DFT results

| Formula | Symmetry | Case | Functional | Remark | Result |
|---|---|---|---|---|---|
| BaH<sub>6</sub>Pt | R-3 | - | DFT-HSE06 | - | calculated minimum direct band gap 3.70 eV |
| MnFeAsO6 | P-421m | - | r2SCAN+U | - | largest atomic magnetic moment 3.96 μB; saturation magnetization 0.00 T; lowest energy among non-FM spin configurations, referenced to FM -44.8 meV per magnetic atom |
| Bi<sub>2</sub>Se<sub>4</sub>Sn | R-3m | - | rev-vdW-DF2 | - | mass density 7.09 g/cm3; E<sub>hull</sub> (compound itself excluded from the hull) -1 meV/atom |
| KClF2 | P4/mmm | - | DFT-r2SCAN | - | mass density 2.37 g/cm3; E<sub>hull</sub> (compound itself excluded from the hull) 39 meV/atom; atomisation energy per atom 2.75 eV atom⁻¹ |
| F<sub>3</sub>Fe<sub>2</sub>O<sub>5</sub>V<sub>2</sub> | Amm2 | - | r2SCAN+U | - | ΔH<sub>f</sub> -2.34 eV atom⁻¹ |
| AlCaH<sub>5</sub> | C2/c | - | DFT-r2SCAN | - | ΔH<sub>f</sub> -0.31 eV atom⁻¹ |
| CsSbCl6 | F-43m | - | HSEsol | - | volume 34.9 Å³/atom |
| AgFHg<sub>4</sub>O<sub>4</sub> | P-1 | - | DFT-HSE06 | - | calculated energy gap 2.15 eV |
| GeIrNa<sub>2</sub>O<sub>6</sub> | R3 | - | DFT-r2SCAN | - | calculated energy gap 0.59 eV |
| KAuO2 | Pmmm | - | r2SCAN+rVV10 | - | ΔH<sub>f</sub> -0.94 eV atom⁻¹ |
| BeCsO<sub>4</sub>V | P6<sub>3</sub> | - | r2SCAN+rVV10 | - | volume 15.8 Å³/atom |
| ordered Ba₁.₅Sr₀.₅TiReO₆ | P4/mmm | - | DFT-r2SCAN | - | calculated energy gap 0.00 eV |
| F<sub>2</sub>LiO<sub>2</sub>Ru | P-42<sub>1</sub>m | - | DFT-r2SCAN | - | mass density 4.66 g/cm3; E<sub>hull</sub> (compound itself excluded from the hull) 10 meV/atom; atomisation energy per atom 4.51 eV atom⁻¹ |
| Ag3F8 | Cmce | - | DFT-r2SCAN | the magnetic order is undecided | largest atomic magnetic moment 0.57 μB; abs(P(E<sub>F</sub>)) 100 % |
| GaNbTe | I4/mmm | - | DFT-r2SCAN | - | magnetization M 0.04 μB/atom |
| CeRuRh2B | P4/mmm | - | DFT-r2SCAN | - | largest atomic magnetic moment 0.18 μB; saturation magnetization 0.07 T; abs(P(E<sub>F</sub>)) 17 %; lowest energy among non-FM spin configurations, referenced to FM 1 meV per magnetic atom |
| As<sub>3</sub>CrMn<sub>2</sub>Rb<sub>3</sub> | Cmme | - | r2SCAN+rVV10 | - | volume 26.1 Å³/atom |
| LaNaSb<sub>2</sub> | P-62m | - | r2SCAN+rVV10 | - | magnetization M 0.00 μB/atom |
| Al<sub>4</sub>Au<sub>2</sub>Ga<sub>6</sub>Pt<sub>3</sub> | Immm | - | DFT-r2SCAN | - | mass density 9.37 g/cm3; E<sub>hull</sub> (compound itself excluded from the hull) 7 meV/atom; atomisation energy per atom 4.29 eV atom⁻¹; Fermi-level density of states 0.35 per eV per atom |
| Ca<sub>3</sub>In<sub>4</sub>Mn<sub>2</sub>S<sub>7</sub> | P3m1 | - | a learned potential, on a structure that the potential relaxed and DFT didn't | - | V<sub>MLIP</sub> (MLIP-relaxed geometry, not DFT-relaxed) 24.46 Å³/atom; E<sub>f</sub> (MLIP energy and geometry, not DFT-relaxed) -1.268 eV atom⁻¹; MLIP energy above competing phases (MLIP-relaxed structure, no DFT relaxation) 112 meV/atom |
| YMnSi | P4/nmm | - | DFT-r2SCAN | - | ΔH<sub>f</sub> -0.67 eV atom⁻¹ |
| AgF<sub>3</sub>Mn | R-3 | start: HSE06 | DFT (HSE06) | - | E<sub>g</sub> (HSE06 starting point for G₀W₀) 2.56 eV |
| YCrOTe₂ | C2/m | - | DFT-r2SCAN | - | ΔH<sub>f</sub> -1.74 eV atom⁻¹ |
| Ba<sub>2</sub>P<sub>4</sub>Si | I-42d | - | DFT-r2SCAN | - | high-frequency dielectric constant ε<sub>∞</sub> (r2SCAN) 8.93 |